TASK run on hexagonal SrNiO3 in P63/mmc finished: orientationally averaged effective hole mass (harmonic average) = 3.641 m0
PBEsol run on Li2BeGeSe4 in I-4, tetragonal finished: orientationally averaged effective hole mass (harmonic average) = 0.444 m0, Hill shear modulus = 17.99 GPa, Hill Young's modulus EH = 47.23 GPa, C11 = 63.25 GPa, C12 = 26.28 GPa, C13 = 37.01 GPa
vdW-DF3-opt2 run on Hf4Fe2PdPtSb4 in I-4, tetragonal (remark: doubtful) finished: orientationally averaged effective hole mass (harmonic average) = 1.264 m0
EV93 run on In5P3As2 in C2, monoclinic finished: orientationally averaged effective hole mass (harmonic average) = 0.182 m0
r2SCAN+D3(BJ) run on MgPbBr4 in P2/m, monoclinic, two-dimensional crystal, 1 layer finished: orientationally averaged effective hole mass (harmonic average) = 0.872 m0
PBEsol run on In3AsS3 in Cm (remark: doubtful: the gap is so narrow that the bands may be inverted) finished: orientationally averaged effective hole mass (harmonic average) = 0.637 m0
PBEsol+D3(BJ) run on Cd2Al8As7PS2 in Pm, monoclinic finished: orientationally averaged effective hole mass (harmonic average) = 0.279 m0
r2SCAN+D3(BJ) run on Ag2TeI6 in R-3, rhombohedral finished: orientationally averaged effective hole mass (harmonic average) = 0.799 m0, Hill shear modulus = 7.80 GPa, Hill Young's modulus EH = 20.26 GPa, C11 = 35.19 GPa, C12 = 14.89 GPa, C13 = 9.41 GPa
optPBE-vdW run on KHBr2 in P6_3/mmc, hexagonal finished: orientationally averaged effective hole mass (harmonic average) = 1.566 m0
r2SCAN+D3(BJ) run on Sc2AlInSe6 in Cm, monoclinic finished: orientationally averaged effective hole mass (harmonic average) = 0.671 m0
HSE06 run on Ge4TeSe3 in R-3m, rhombohedral (remark: doubtful: the gap is so narrow that the bands may be inverted) finished: orientationally averaged effective hole mass (harmonic average) = 1.044 m0
HSEsol run on HgHI in P1 (remark: doubtful) finished: orientationally averaged effective hole mass (harmonic average) = 3.199 m0
LAK run on MgPb6S7 in C2/m, monoclinic finished: orientationally averaged effective hole mass (harmonic average) = 0.314 m0
mTASK run on In2S3 (indium sulphide) in Cm, monoclinic, two-dimensional crystal, 1 layer finished: orientationally averaged effective hole mass (harmonic average) = 0.849 m0
SCAN run on beta-cuprous iodide in P-3m1, trigonal, two-dimensional crystal, 3 layers finished: orientationally averaged effective hole mass (harmonic average) = 0.586 m0